- bare W(110), surface W atom (bonded to H and 10 W, and to C of the adsorbate; level with the adsorbate-free surface's top heavy atom; one of 3 alike) beside intact adsorbed Ru(EtCp)2, coverage 0.88 per nm²: r²SCAN+rVV10 (remark: partly dissociated, with a bond stretched by over 18%) d_W-H 2.03 Å, shortest W–W bond length 2.70 Å, maximum bond distance r_max(W–W) 3.18 Å, W–C(ads) bond length 2.30 Å